{"formula": "KCu3P3O8F6", "sg": "C2/c", "xc": "r2SCAN+U+rVV10", "formation energy from the elements [eV per atom]": -2.22}
{"formula": "orthorhombic V₁₂CrSi₃", "sg": "Pmmm, #47", "xc": "r²SCAN", "calculated density [g/cc]": 6.05, "energy relative to competing phases [meV atom⁻¹]": 15, "E_coh per atom [eV per atom]": 4.95, "electronic density of states at the Fermi level N(E_F) [per eV per atom]": 0.97}
{"formula": "trigonal MgTa₃Fe₈", "sg": "P3m1, #156", "xc": "r²SCAN", "maximum local magnetic moment [Bohr magnetons]": 2.49, "saturation magnetisation μ_0M_s [T]": 1.11, "unsigned degree of spin polarisation at E_F [%]": 19, "energy by which FM order is favored over the best competing order [meV per magnetic atom]": 10}
{"formula": "monoclinic Dy₂RhGa₃", "sg": "Cm, #8", "xc": "r²SCAN", "calculated density [g/cc]": 9.04, "energy relative to competing phases [meV atom⁻¹]": 43, "electronic density of states at the Fermi level N(E_F) [per eV per atom]": 0.55}